Simulation summary

the FeB-type titanium monosilicide (100) surface (9.8 Å thick layer) was studied in DFT (LDA) (remark: doubtful: it includes the strain energy of another functional's geometry), where its surface energy per unit area equals 2.6 J m-2.

the FeB-type YNi (001) surface (8.1 Å thick layer) was studied in PET-OMat-S (machine-learned potential), where its surface energy per unit area equals 1.2 J m-2.

Within DFT (r2SCAN), the orthorhombic ordered CdS0.8Se0.2 (100) surface (Imm2, no. 44) (4.2 Å thick layer) (remark: doubtful: it includes the strain energy of another functional's geometry) is found to have a surface energy per unit area of 0.4 J m-2.

Within DFT-PBE, the (010) surface of orthorhombic ZnSiN2 (Pna21) (9.5 Å film) is found to have a surface energy per unit area of 1.9 J m-2.

Within CHGNet 0.3.0 (machine-learned potential), the (11-20) surface of Si3C (P3m1) (5.1 Å film) is found to have a surface energy per unit area of 0.8 J m-2.

Within PET-OMat-S (machine-learned potential), the (100) surface of Cu3Al (Pmmn) (8.3 Å film) is found to have a surface energy per unit area of 1.4 J m-2.

Within DFT-PBE, the (001) surface of rock-salt HfC (Fm-3m) (9.2 Å film) (remark: doubtful: it includes the strain energy of another functional's geometry) is found to have a surface energy per unit area of 1.8 J m-2. When HfC (phase not stated) is measured, the mean surface energy is 1.825 J/m² (1773 K, multiphase equilibrium).

Within DFT-PBEsol, the cubic manganese disulfide (001) surface (Fd-3m, no. 227) (9.3 Å thick layer) is found to have a surface energy per unit area of 0.6 J m-2.

the orthorhombic TiVGe2Si2 (110) surface (F222, no. 22) (8.2 Å thick layer) was studied in DFT-PBEsol, where its surface energy per unit area equals 2.2 J m-2.

the orthorhombic calcium magnesium silicide (010) surface (Pnma, no. 62) (6.6 Å thick layer) was studied in DFT-PBEsol, where its surface energy per unit area equals 1.1 J m-2.

Within DFT-PBE, the rock-salt magnesium selenide (110) surface (Fm-3m, no. 225) (3.9 Å thick layer) is found to have a surface energy per unit area of 0.5 J m-2.

Within RPBE, the bismuth-I (11-20) surface (13.8 Å thick layer) (remark: doubtful: it includes the strain energy of another functional's geometry) is found to have a surface energy per unit area of 0.3 J m-2. Experiment gives Bi (phase not stated) a mean surface energy of 0.55 J/m² (523 K, approximate value).

Within DFT-PBE, the rhodium (311) surface (9.1 Å thick layer) (remark: doubtful: it includes the strain energy of another functional's geometry) is found to have a surface energy per unit area of 2.4 J m-2.

Within DFT-PBEsol, the orthorhombic Au3In (100) surface (Pmmn, no. 59) (4.7 Å thick layer) is found to have a surface energy per unit area of 0.8 J m-2.

Within DFT-PBEsol, the Heusler LiAg2Sn (110) surface (Fm-3m, no. 225) (6.9 Å thick layer) is found to have a surface energy per unit area of 0.8 J m-2.

the trigonal Pb6S5Se (10-10) surface (P-3m1, no. 164) (3.7 Å thick layer) was studied in PET-OMAD-S (machine-learned potential), where its surface energy per unit area equals 0.5 J m-2.